First-principles data

cubic PdIn2F6 in Fm-3m
functional: GGA-PBEsol
remark: doubtful
average high-frequency dielectric constant: 3.598
isotropically averaged refractive index n(λ → ∞): 1.897

rhombohedral GaRhF6 in R-3, lattice parameters set to InRhF6 values
functional: N12
remark: doubtful
average high-frequency dielectric constant: 3.159
isotropically averaged refractive index n(λ → ∞): 1.777

GaAl2P2N in Imm2
functional: GGA-PBEsol
remark: doubtful
average high-frequency dielectric constant: 9.471
orientation-averaged phonon thermal conductivity at 300 K: 22.70 W/m-K
mean κ_lat of the monoisotopic crystal at T = 300 K: 22.99 W/m-K
isotropically averaged refractive index n(λ → ∞): 3.077

SrMgNI in P-3m1
functional: GGA-PBEsol
remark: doubtful
average high-frequency dielectric constant: 6.524
isotropically averaged refractive index n(λ → ∞): 2.554

monoclinic Na4PdPtSe4 in Cm
functional: r2SCAN+D3(BJ)
average high-frequency dielectric constant: 6.977
isotropically averaged refractive index n(λ → ∞): 2.641

monoclinic CaTlInBr4 in Cm
functional: r²SCAN
average high-frequency dielectric constant: 3.831
isotropically averaged refractive index n(λ → ∞): 1.957

tetragonal HfPb2SiO8 in I-4m2
functional: GGA-PBEsol
remark: doubtful
average high-frequency dielectric constant: 6.066
isotropically averaged refractive index n(λ → ∞): 2.463

tetragonal KBO2 in I-42d
functional: LDA
average high-frequency dielectric constant: 3.111
isotropically averaged refractive index n(λ → ∞): 1.764
linear birefringence (e-ray index minus o-ray index): -0.006
measured: KBO2 (hexagonal, R-3c): refractive index = 1.45 (at 589 nm, along c)

monoclinic ordered Mg0.25Cd0.25Hg0.5S in Pm
functional: r²SCAN
remark: doubtful: two programs disagree under PBEsol
average high-frequency dielectric constant: 6.131
isotropically averaged refractive index n(λ → ∞): 2.476

tetragonal Na2CdSnSe4 in I-4
functional: r2SCAN+D3(BJ)-ATM
average high-frequency dielectric constant: 4.807
isotropically averaged refractive index n(λ → ∞): 2.192

monoclinic AlInSSe2 in Cc
functional: r²SCAN
average high-frequency dielectric constant: 5.518
isotropically averaged refractive index n(λ → ∞): 2.349

triclinic ordered In0.5Al0.25Ga0.25Se in P1, +0.8% equibiaxial strain in (001)
functional: r²SCAN
average high-frequency dielectric constant: 8.295
isotropically averaged refractive index n(λ → ∞): 2.880

tetragonal Rb5AgSOTe in P4mm
functional: r2SCAN+D3(BJ)-ATM
average high-frequency dielectric constant: 3.085
isotropically averaged refractive index n(λ → ∞): 1.756

orthorhombic La2O3 in Pnma
functional: r2SCAN+D3(BJ)-ATM
average high-frequency dielectric constant: 4.719
isotropically averaged refractive index n(λ → ∞): 2.172
measured: La2O3 (P-3m1): electronic permittivity = 4 (refractive index squared), refractive index = 2

monoclinic ordered Na0.5Li1.5ZrSe3 in C2
functional: r²SCAN
average high-frequency dielectric constant: 7.303
isotropically averaged refractive index n(λ → ∞): 2.702

rhombohedral Li7TaO6 in R3, +2.4% strain along the [0001] axis, no transverse cell relaxation
functional: r2SCAN+D3(BJ)-ATM
average high-frequency dielectric constant: 3.231
isotropically averaged refractive index n(λ → ∞): 1.798
linear birefringence (e-ray index minus o-ray index): 0.054

tetragonal NaCuC2 in P4/mmm
functional: GGA-PBEsol
remark: doubtful
average high-frequency dielectric constant: 4.792
isotropically averaged refractive index n(λ → ∞): 2.189

ThTl2F6 in P-62m
functional: GGA-PBEsol
average high-frequency dielectric constant: 3.295
isotropically averaged refractive index n(λ → ∞): 1.815
linear birefringence (e-ray index minus o-ray index): 0.026

SrHg3F8 in Pm-3m
functional: GGA-PBEsol
average high-frequency dielectric constant: 3.328
isotropically averaged refractive index n(λ → ∞): 1.824
linear birefringence (e-ray index minus o-ray index): 0.000

Ga2SiTe in I-42d, -2% uniaxial strain along [001]
functional: GGA-PBEsol
remark: doubtful
average high-frequency dielectric constant: 14.52
isotropically averaged refractive index n(λ → ∞): 3.811

trigonal MgLaAuP2 in P3m1
functional: GGA-PBEsol
remark: doubtful
average high-frequency dielectric constant: 16.51
isotropically averaged refractive index n(λ → ∞): 4.064

monoclinic Sc2SiGeO7 in Cm, -1.5% equibiaxial strain in (001)
functional: r2SCAN+D3(BJ)-ATM
average high-frequency dielectric constant: 3.454
isotropically averaged refractive index n(λ → ∞): 1.859

Li2ZnSnSe2Te2 in C2
functional: r²SCAN
remark: doubtful
average high-frequency dielectric constant: 6.505
isotropically averaged refractive index n(λ → ∞): 2.551

rhombohedral ScAuS2 in R3m
functional: GGA-PBEsol
remark: doubtful
average high-frequency dielectric constant: 12.36
isotropically averaged refractive index n(λ → ∞): 3.515

RbCsNa2SeS in Imm2
functional: EV93
average high-frequency dielectric constant: 3.563
isotropically averaged refractive index n(λ → ∞): 1.888

tetragonal Ag2ZnBr4 in I-4, lattice parameters set to Ag2ZnCl4 values
functional: GGA-PBEsol
average high-frequency dielectric constant: 4.775
isotropically averaged refractive index n(λ → ∞): 2.185
linear birefringence (e-ray index minus o-ray index): -0.033

tetragonal Sr2PtSe in P4/mmm
functional: GGA-PBEsol
remark: doubtful
average high-frequency dielectric constant: 8.603
isotropically averaged refractive index n(λ → ∞): 2.933

triclinic ordered In2Si0.5Ge1.5O7 in P1
functional: GGA-PBEsol
average high-frequency dielectric constant: 3.921
isotropically averaged refractive index n(λ → ∞): 1.980

rhombohedral Rb3K3Te2SSe3 in R3
functional: GGA-PBEsol
remark: doubtful
average high-frequency dielectric constant: 3.982
isotropically averaged refractive index n(λ → ∞): 1.996

tetragonal ordered In0.2Al0.8Sb in I-4
functional: r2SCAN+D3(BJ)
average high-frequency dielectric constant: 10.91
isotropically averaged refractive index n(λ → ∞): 3.303

orthorhombic PbS2 in Pnnm
functional: GGA-PBEsol
remark: doubtful
average high-frequency dielectric constant: 11.56
isotropically averaged refractive index n(λ → ∞): 3.399

orthorhombic ordered AlP0.5As0.25Sb0.25 in Pmm2
functional: GGA-PBEsol
remark: doubtful
average high-frequency dielectric constant: 9.775
orientation-averaged phonon thermal conductivity at 300 K: 28.56 W/m-K
mean κ_lat of the monoisotopic crystal at T = 300 K: 28.97 W/m-K
isotropically averaged refractive index n(λ → ∞): 3.127